Calculated properties

Compound  Symmetry  Functional  Remark  Energy relative to the composition-weighted average of WReSSe3 and WReTeSe3 in their Pmn21 forms [meV per atom]
Re2W2TeSSe6  Pm  LDA  doubtful: it includes the strain energy of another functional's geometry  2.418